crystal, space group, system, theory, remark, result
m-ZrO2, -, "Nb-for-Zr substitution paired with an Y-for-Zr substitution, charge +1, spin 1/2, about C1 symmetry, nucleus: O with 3 Zr at 2.03 to 2.17 Å, 2.77 Å from the atom with the most spin", r2SCAN on HSE06 geometries, in a test radical the isotropic part was over 25% off the all-electron value, isotropic ¹⁷O hyperfine coupling a -13.1 MHz; axial ¹⁷O hyperfine coupling b (A∥ = a + 2b) -12.4 MHz
non-crystalline In–Ga–Zn oxide with [In]:[Ga]:[Zn] = 1:1:2, -, "O atom (neighbours Zn at 1.96 Å (which has 4 O), Zn at 1.99 Å (3 O), Zn at 2.05 Å (4 O), In at 2.08 Å (6 O); 2.52 Å from the defect) at an O vacancy with one H 2.1 Å away (charge -1; as H on metal; the missing O was bonded to 2 Ga and 1 Zn; the metals nearest to the vacant site are Ga at 1.4 Å, Ga at 1.4 Å, Zn at 2.1 Å, In at 3.1 Å and Zn at 3.1 Å)", r2SCAN, "not checked against measurements; a learned potential made the glass; metals trap two of the electrons, and in HSE06 such forms are almost never as stable as charge +1; without the cell's charged background, about 0.2 eV higher per unit of positive charge; with the core hole its sign may differ", initial-state O 1s binding-energy shift (relative to its element's mean in the defect-free film) -0.82 eV; initial-state O 1s binding-energy shift (relative to the same atom without the defect) -0.91 eV
on-surface decomposition of Al(N(CH3)2)3I* to Al(N(CH3)2)2I* and N(CH3)2* on the Al-terminated D023 ZrAl3(110) slab, -, -, optB88-vdW//rev-vdW-DF2, this method puts whole depositions too far uphill, reaction energy (each species adsorbed separately) -1.18 eV
amorphous In-Ga-Zn oxide (In:Ga:Zn = 5:1:3), -, "Ga atom (bonded to 5 O at 1.81 to 2.20 Å), defect-free, quenched sample 6", r2SCAN, "such values missed their lab check; a learned potential made the glass; the sign means little, as η is near 1", quadrupole coupling C_Q of ⁷¹Ga -22.7 MHz; field-gradient asymmetry η 0.91
a-InGaZnO4 terminated by OH at an areal density of 6.9 nm⁻², -, "band of the bend of OH bonded to Ga (mixed with the bend of OH bonded to Ga and In; bend of OH bonded to two Zn; one mode per cell) at the reacting site after the step O-AlCl2* + H2O → O-AlCl(OH)* + HCl (earlier: AlCl3 monomer binds at O-H and loses Cl as HCl), lateral cell size 1.2 nm²", PBEsol, "not checked against measurements; one small patch, and a learned potential made the glass; the product may have lower forms; rough, from few k-points", "infrared intensity (per cell, summed over both in-plane directions) 110 km/mol"
"zb-AlN:Li,Si with Li on 8.33% and Si on 16.7% of cation sites", -, "zero stress, one Al36Si8Li4N48 special quasirandom structure (SQS)", r2SCAN, the same calculation in HSE06 missed its lab check, computed band gap (counting any defect levels) 1.35 eV
amorphous InGaO_x (In/Ga = 1/5), -, "pristine, quenched model 7", HSE06 ΔSCF on r2SCAN geometries, such values missed their lab check; a learned potential made the glass, change in the mean binding-energy difference O 1s less In 3d (relative to crystalline In2O3) 0.09 eV; change in the mean binding-energy difference O 1s less Ga 2p (relative to crystalline β-Ga2O3) -0.19 eV
gallium vacancy near the interface of SiO2 with the two polar faces of GaN, -, "depth 0.6 Å in GaN, interface 1 = Ga-polar (0001) GaN meeting SiO2, 3 N + 1 O nearest neighbours", TASK, one site in one model; one charge is only metastable; includes a wider rearrangement of the stack; not converged with the cell's size; the same calculation in HSE06 missed its lab check, transition level above valence band of GaN (+4/+3) -0.80 eV
wurtzite GaN, P63mc, "Au on Ga's site, charge -1, spin 1/2, about C3v symmetry, nucleus: Ga with 4 N at 1.95 to 1.96 Å, 5.15 Å from the atom with the most spin", PBEsol on HSE06 geometries, the isotropic part lacks core polarization, isotropic ⁶⁹Ga hyperfine coupling a 28.1 MHz; axial ⁶⁹Ga hyperfine coupling b (A∥ = a + 2b) 1.83 MHz
reaction Ru(CH2CHCHCH2)(PhEt)* + O* → Ru(CH2CHCHCH2)* + cyclo[C(CH2CH3)(O)CHCHCHCHCH]* on Ru(0001) precovered with 5.0 O per nm², -, "1.59 nm² cell, PhEt: ethylbenzene", r2SCAN+rVV10//rev-vdW-DF2, "the same calculation in rev-vdW-DF2 missed its lab check on clean surfaces' barriers; a pose with a barely broken bond is lower; an adsorbed state may be short-lived; the barrier may be far too high, as the path may not begin at the reactant's lowest pose; the barrier may be too low, as DFT didn't follow the whole path; DFT didn't follow the whole path", activation barrier from the separately adsorbed reactants 1.46 eV
a parallel bilayer of GaSe-type AlSe on SnS2 in AbC BccB stacking, -, "sites lettered from the bottom, anions in capitals, strained to a common lattice", LDA, not checked against measurements, valence band maximum relative to the vacuum above -5.996 eV; conduction band minimum relative to the vacuum above -5.345 eV
dissociation equilibrium [Sc(C3H3O4)(H2O)5]²⁺ ⇄ H⁺ + [Sc(C3H2O4)(H2O)4]⁺ + H2O in aqueous medium, -, "ligand, in any protonation state: malonate", PBE0-D3(BJ)/SMD//B3LYP-D4 with 12 explicit outer waters, the same calculation in ωB97M-V/SMD missed its lab check; the method's mean absolute error on like measurements is 2.2 log units, pKa at 25 °C -6.7
the reaction Cu(hfac)(cod)* → Cu(cod)* + hfac* on Al-terminated θ-CuAl2(001) precovered with 3.8 C2H5 per nm², -, "1.83 nm² cell, cod: 1,5-cyclooctadiene, hfac: hexafluoroacetylacetonate", r2SCAN+rVV10//rev-vdW-DF2, "the same calculation in rev-vdW-DF2 missed its lab check on clean surfaces' barriers; the layer rearranges into a higher form than its reference, and a lower one may exist; an adsorbed state may be short-lived; it may split as it lands", activation barrier from the adsorbed reactant 0.28 eV
B diffusion along the coincidence interface of Cu(111) with bcc Ta(110), -, "14:10 interface supercell, azimuthal rotation 10.2°, misfit strain of 3.1% and -2.7% taken up by Ta", r2SCAN, this method missed its lab check; an idealized interface, "activation energy including any defect formation (along [-101]) 1.45 eV; activation energy including any defect formation (along [1-21]) 1.45 eV; activation energy in the easiest direction minus the bulk's 0.49 eV; activation energy in the easiest direction minus the bulk's, plus the segregation energy -1.38 eV"
non-crystalline In–Ga–Zn oxide with [In]:[Ga]:[Zn] = 2:3:1, -, "Ga atom (bonded to 4 O; 2.99 Å from the defect) at an O vacancy holding one H (charge -1; as H on metal; the missing O was bonded to 3 In; nearest metals In at 1.8 Å, In at 2.3 Å, In at 2.5 Å, Zn at 2.9 Å and Ga at 3.0 Å)", r2SCAN, "such values missed their lab check; a learned potential made the glass; metals trap two of the electrons, and in HSE06 such forms are almost never as stable as charge +1", quadrupole coupling C_Q of ⁷¹Ga 17.9 MHz; field-gradient asymmetry η 0.63
single F atom on a freestanding 1H-MoS2 monolayer with one S vacancy in the top surface, -, at the top of the permeation barrier, rev-vdW-DF2 on r2SCAN+rVV10 geometries, bonds of the sheet break open, net spin moment 1 μB
"Ta2O5 (amorphous, 4.7 surface OH per nm²)", -, "Al atom (in CH3AlCl; bonded to C and Cl, and to 3 O of the surface) of the adsorbed product of the step O-H* + AlMe2Cl → O-AlMeCl* + CH4, surface concentration Γ = 0.79 nm⁻²", HSE06 ΔSCF on r2SCAN+rVV10 geometries, "its lab check passed, but had no case like this; one small patch, and a learned potential made the glass; the surface is metastable, as it has a lower form; its calibration, in a metal, may not carry over; the product may have lower forms", "core-level Al 2p3/2 binding energy (from the vacuum level of the adsorbate-free surface, calibrated to one measured line) 78.48 eV"
amorphous HfF4, -, "ligand transfer F* + BBr3 → Br* + BFBr2, which hands Br to a top Hf atom (originally bonded to 6 F), lateral cell area of 1.39 nm²", rev-vdW-DF2//r2SCAN+rVV10, not checked against measurements; one site of one small amorphous model, energy of the most strongly bound state found (relative to the separated reactants) -0.76 eV; reaction energy (from the most strongly bound state found to the separated products) 0.32 eV
amorphous InZnO_x (In/Zn = 1/3), -, "Zn atom (bonded to 4 O at 1.87 to 2.09 Å), pristine, quenched model 6", HSE06 on r2SCAN geometries, such values missed their lab check; a learned potential made the glass, quadrupole coupling C_Q of ⁶⁷Zn -23.7 MHz
amorphous GaZnO_x (Ga/Zn = 5/1), -, "Ga atom (bonded to 4 O at 1.84 to 1.90 Å) (the lower in coupling of 2 such), pristine, quenched model 7", r2SCAN, "such values missed their lab check; a learned potential made the glass; the sign means little, as η is near 1", quadrupole coupling C_Q of ⁷¹Ga 14.7 MHz; field-gradient asymmetry η 0.93
unbroken Al-O bond near the interface between amorphous Al2O3 and SnO(001), -, "0.4 Å into the amorphous Al2O3 from interface 1, total charge 0, reaction: Al-O + HF → Al-F + H-O", RPBE, one path at one site in one model; the bonds that change differ from those named; an end point may not be fully relaxed; may include a change elsewhere in the stack; the path dips below its start; not checked against measurements, reaction energy (final less initial state) -0.55 eV
amorphous InGaO_x (In/Ga = 1/2), -, "In atom (bonded to 5 O; to 6 O without the defect; 2.90 Å from the defect) at interstitial H (charge -1; as a hydroxyl; nearest metals Ga at 2.5 Å, In at 2.6 Å, Ga at 2.8 Å, In at 2.9 Å and Ga at 2.9 Å)", HSE06 on r2SCAN geometries, "such values missed their lab check, which had only other elements; a learned potential made the glass; metals trap two of the electrons, and in HSE06 such forms are almost never as stable as charge +1; includes a lasting rearrangement of the glass", quadrupole coupling C_Q of ¹¹⁵In 168 MHz
cubic BAs, -, K-for-B substitution, r2SCAN with HSE06 band edges, a further charge may be stable, highest stable charge 1 e; lowest stable charge -2 e
β-Ga2O3(010) with no adsorbed species, -, "band of the Mo-O stretch of O bonded to Mo (one mode per cell) at the reacting site after the step MoO2Cl2 → MoO2Cl* + Cl*, lateral cell size 1.4 nm²", r2SCAN+rVV10, "such values missed their lab check in r2SCAN+rVV10; other bonds also changed, which the equation doesn't show; the product may have lower forms", harmonic wavenumber 1039 cm-1
rutile GeO2, -, "Mn-for-Ge substitution, spin-polarized, total moment 3 μB at charge state 0 and 4 μB at charge state -1", r2SCAN, "a lower electronic state was found; such barriers missed their lab check, and real ones can be far lower", classical capture barrier from the configuration-coordinate curves (electron capture at charge 0) 0.13 eV; Marcus capture barrier (electron capture at charge 0) 0.12 eV; classical capture barrier from the configuration-coordinate curves (hole capture at charge -1) 0.39 eV; Marcus capture barrier (hole capture at charge -1) 0.35 eV
monoclinic HfO2, "P2_1/c, no. 14", "Sn-for-Hf substitution paired with a Cu interstitial, charge +1, atom: Sn with 7 O at 2.05 to 2.54 Å and 1 Cu at 2.54 Å, part of the defect", PBEsol ΔSCF on r2SCAN geometries, "such values missed their lab check, which had only other elements", core-level Sn 3d binding-energy shift (relative to Sn on Hf's site at charge 0) 0.24 eV
"SiCl3CH3* → CH3* + SiCl3* on the Si/Ti-terminated C54-TiSi2(131) surface, indexed with a < b < c", -, -, r2SCAN+rVV10//rev-vdW-DF2, not checked against measurements, reaction energy (each species adsorbed separately) -0.90 eV
zincblende GaP, -, "Tc-for-Ga substitution, lowest-energy configuration for each charge state", DD-r2SCAN, not checked against measurements, "relaxation volume (charge -1, Fermi level at the valence band top) -2.1 Å³; relaxation volume (charge -1, Fermi level at the conduction band bottom) 0.8 Å³; slope of the formation energy with tensile biaxial strain in the (001) plane (charge -1, Fermi level at the valence band top) 14 meV/%; slope of the formation energy with tensile strain under uniaxial stress along [110] (charge -1, Fermi level at the valence band top, minimum over orientations) -10 meV/%; slope of the formation energy with tensile strain under uniaxial stress along [110] (charge -1, Fermi level at the valence band top, maximum over orientations) 23 meV/%"
gas-phase formation of Ta(CH3S)Br4 and HBr from TaBr5 and CH3SH by protonolysis, -, -, ωB97X-D3(BJ), -, Ta-Br distance (reacting bond in the first reactant) 2.46 Å; Ta-Br Mayer bond order (reacting bond in the first reactant) 1.15; Hirshfeld charge on the Ta in the first reactant 0.48 e; H-S distance (reacting bond in the second reactant) 1.34 Å; H-S Mayer bond order (reacting bond in the second reactant) 0.98
a-As2Se3, -, "reaction Se-Se + H2 → Se-H + H-Se of one molecule with one Se-Se bond, at one 2.36 Å bond picked as typical, with the attacked Se bonded to 1 Se and 1 As, and the leaving Se to 1 Se and 1 As at an angle of 97° to the bond, in the product", r2SCAN+rVV10, a learned potential made the glass, distance from the attacked Se to the leaving Se 3.30 Å; distance from the attacked Se to the molecule's attacking H 1.49 Å; distance from the molecule's attacking H to the transferred H 4.42 Å; distance from the leaving Se to the transferred H 1.49 Å
bare β-Si3N4(0001), -, "reaction ZrCl4 → ZrCl3* + Cl* (dissociative adsorption), periodic cell with a 1.50 nm² cross section", HSE06-D3(BJ)//r2SCAN+rVV10, not checked against measurements; other bonds change too, reaction energy (from the separated reactants to the product) -6.39 eV
GeTe, "R3m, no. 160", "polar rhombohedral structure, in compression along [0001], other stresses relaxed", r2SCAN, -, stiffness of the softest long-wavelength acoustic wave (at 4% compressive strain) 14.2 GPa; stiffness of the softest long-wavelength acoustic wave (at 6% compressive strain) 6.0 GPa